DFT results

formula & symmetry & system & theory & remark & surface energy [J/m²] \\
\hline
Rb$_3$Pt$_4$Tl$_4$(211) surface & #217 & - & RPBE & - & 0.23 \\
Ag16AuSn7Te8S16 & Cm & (10-1) surface & r2SCAN+rVV10 & - & 0.39 \\
GeAs2Te4 & R3m & (0001) surface & r2SCAN+D4 & - & 0.14 \\
MoGaSi & Cmcm & (111) surface & r2SCAN & - & 1.17 \\
Zr$_6$Ru$_7$Ga$_{16}$(331) surface & #225 & - & r2SCAN & - & 1.61 \\
inverse spinel MgGa$_2$O$_4$(210) surface & #91 & - & r2SCAN & - & 1.65 \\
Ag2InTe3 & Cc & (010) surface & r2SCAN+rVV10 & - & 0.41 \\
Zr3Sb & I-4 & (101) surface & r2SCAN & - & 1.60 \\
YSiTe$_3$(0001) surface & #162 & - & r2SCAN+rVV10 & - & 0.13 \\
Ba$_4$Cu$_2$O$_7$(110) surface & #65 & - & r2SCAN & may be polar & 0.92 \\
ZnScGaO$_4$(10$\bar{1}$4) surface & #160 & - & r2SCAN & may be polar & 1.49 \\
Ca$_2$Cu$_2$Ag(061) surface & #65 & - & r2SCAN & - & 0.78 \\
Mg3Ni3MnO8 & R-3m & (01-12) surface & r2SCAN+U & - & 1.16 \\
Mn$_3$ZnN antiperovskite(100) surface & - & - & r2SCAN & - & 1.34 \\
La$_3$PtSn(102) surface & #62 & - & r2SCAN+rVV10 & - & 1.05 \\
SrGa$_2$As$_2$(210) surface & #10 & - & r2SCAN+rVV10 & - & 0.61 \\
CsCl-type LuZn(211) surface & - & - & r2SCAN & - & 1.44 \\
Sc$_3$Cu$_2$Ag(001) surface & #123 & - & r2SCAN+rVV10 & - & 1.55 \\
NiAs-type PtSb(21$\bar{3}$0) surface & #194 & - & r2SCAN & - & 0.72 \\
B19 Mg$_{0.5}$Cd$_{0.5}$(100) surface & - & - & r2SCAN & - & 0.58 \\
LaCu(211) surface & #62 & - & r2SCAN+rVV10 & - & 1.17 \\
Ba$_3$Ir$_4$In$_4$(211) surface & #217 & - & r2SCAN & - & 0.87 \\
Rh3AsSe7 & R3 & (3-2-12) surface & r2SCAN+rVV10 & may be polar & 1.16 \\
Sc$_{16}$Mo$_7$SeO$_{48}$(100) surface & #69 & - & r2SCAN & - & 0.93 \\